First-principles data

Mg on C's site in 3C-SiC (F-43m) was studied in r2SCAN with HSE06 band edges, where its transition level above valence band (+1/0) equals 1.94 eV and its transition level below conduction band (+1/0) equals 0.28 eV.
K on Zr's site in ZrO2 (Pca21) was studied in HSE06 (remark: the host's gap may be too narrow), where its transition level above valence band (0/-1) equals 1.08 eV, its transition level below conduction band (0/-1) equals 4.45 eV, its transition level above valence band (-1/-3) equals 1.64 eV and its transition level below conduction band (-1/-3) equals 3.89 eV.
Within rev-vdW-DF2, a single Br atom adsorbed on a suspended 2H-WSe2 monolayer (remark: such values missed their lab check) is found to have a transition level above valence band (+1/0) of -0.38 eV, a transition level below conduction band (+1/0) of 1.98 eV, a transition level relative to the vacuum level (+1/0) of -5.70 eV, a transition level above valence band (0/-1) of 0.59 eV, a transition level below conduction band (0/-1) of 1.01 eV and a transition level relative to the vacuum level (0/-1) of -4.72 eV.
Within r2SCAN with HSE06 band edges, Ni at the Sn position in rutile tin dioxide (remark: less sure for a partly filled d or f shell; a charge may not be stable; the host's gap may be too narrow; this method missed its lab check) is found to have a transition level above valence band (-1/-2) of 2.57 eV and a transition level below conduction band (-1/-2) of 0.28 eV.
Within r2SCAN with HSE06 band edges, interstitial Zn in FeSi-type RuSi (P213) (remark: an unsure finite-size correction; a lower state may be missing; spin-orbit coupling matters here, and is left out; this method missed its lab check) is found to have a transition level above valence band (+2/+1) of 0.42 eV and a transition level below conduction band (+2/+1) of 0.33 eV.
Within HSE06, a vacancy of Al in θ-Al2O3 (C2/m) (in its lowest form at each charge) (remark: not checked against measurements) is found to have a transition level above valence band (-1/-2) of 1.85 eV, a pressure coefficient of the transition level's height above the valence band (-1/-2) of 7 meV/GPa and a pressure coefficient of the transition level's depth below the conduction band (-1/-2) of 39 meV/GPa.
Within HSE06, Pd-for-S substitution in a freestanding 1T-phase SnS2 monolayer (remark: the same atoms are lower as another defect; such values missed their lab check) is found to have a transition level above valence band (+2/+1) of 0.48 eV, a transition level below conduction band (+2/+1) of 2.04 eV and a transition level relative to the vacuum level (+2/+1) of -6.96 eV.
Within DD-RSH-CAM, Ti at the Hf position in hafnium oxide (Pca2_1) (remark: less sure for a partly filled d or f shell; the carriers may be the host's own; a charge may not be stable; this method missed its lab check) is found to have a transition level above valence band (+2/0) of 1.65 eV and a transition level below conduction band (+2/0) of 5.46 eV.
Within r2SCAN with HSE06 band edges + a polaron self-interaction correction, K at the Y position in cubic yttrium oxide (Wyckoff 8a site, 6-fold coordinated by O, mean neighbour distance 2.28 Å) (remark: the host's gap may be too narrow) is found to have a transition level above valence band (-1/-2) of 1.50 eV and a transition level below conduction band (-1/-2) of 4.15 eV.
An O vacancy defect neighboring Al at the Zn position in IGZO (P2/m) (cation-ordered structure, O site coordinated by 2 Ga + 2 Zn, average distance 2.03 Å, total magnetic moment 1 μB for q = +2 and 0 μB for q = +1, metastable configuration for q = +2) was studied in DD-r2SCAN (remark: one charge is never the lowest (negative U); the pair isn't bound at some charges), where its transition level above valence band (+2/+1) equals 2.26 eV and its transition level below conduction band (+2/+1) equals 1.82 eV.
Interstitial As in indium nitride was studied in r2SCAN with HSE06 band edges + a hydrogenic model with r2SCAN's band mass (remark: an unsure finite-size correction; a lower state may be missing; this method missed its lab check), where its transition level above valence band (+3/+2) equals 0.63 eV, its transition level below conduction band (+3/+2) equals 0.05 eV, its transition level above valence band (+2/+1) equals 0.66 eV, its transition level below conduction band (+2/+1) equals 0.02 eV, its transition level above valence band (+1/0) equals 0.67 eV and its transition level below conduction band (+1/0) equals 0.01 eV.
Within r2SCAN with HSE06 band edges, interstitial Ru in B-Ta2O5 (C2/c) (remark: a lower state may be missing; less sure for a partly filled d or f shell; an unsure finite-size correction; a charge may not be stable; the host's gap is unsure) is found to have a transition level above valence band (+4/+3) of 2.01 eV and a transition level below conduction band (+4/+3) of 2.73 eV.